Within PBE+D2, a two-dimensional structure of B1 N1 (parallel bilayer, N-on-B stacking) (remark: doubtful) is found to have an electron affinity of 1.3 eV.
Within PW91, Co1 Ir1 Pt1 [P3m1, #156] (remark: not the ground state) is found to have a density of states within about 0.4 eV of the Fermi level of 1.287 states/eV per atom, a spin polarisation near the Fermi level of -9.14 % and a largest spin moment on one atom of 1.544 μB.
N2 O1 Si1 Ti1 [Cc, #9] was studied in DFT-PBE, where its mean distance from Ti to its 5 nearest neighbours equals 2.140 Å.
Within GLLB-SC, As1 I2 S2 Sb1 [P21/m, #11] (4:4 superlattice) is found to have a mean electron effective mass of 0.36 m_e.
Within DFT-PBE, Al2 As1 P1 [Pmmn, #59] (2:2 superlattice) is found to have a density of 3.805 g/cm³, a mean distance to the nearest neighbour of 2.537 Å, a lattice constant a of 3.636 Å, a lattice constant b of 5.160 Å, a lattice constant c of 7.437 Å and a mean distance from P to its 6 nearest neighbours of 2.539 Å.
C2 Ge1 Si4 Sn1 [Pm, #6] (3:3 superlattice) was studied in DFT-PBE, where its density equals 3.997 g/cm³, its mean distance to the nearest neighbour equals 2.058 Å, its lattice constant a equals 7.287 Å, its lattice constant b equals 3.641 Å, its lattice constant c equals 15.39 Å and its β of the conventional cell equals 90.12 °.
Within PET-OMat-S (machine-learned potential), Bi2 Zn1 [I4/mmm, #139] is found to have a formation energy of 0.1 eV/atom.
Hf2NbNiSi4 [Pm] was studied in DFT-r2SCAN, where its calculated band gap equals 0.0 eV.